With r2SCAN, we obtain for a sheet of ZrSnS2Se2 (Cm) (2 layers) (remark: doubtful) a VBM depth below vacuum of 6.40 eV.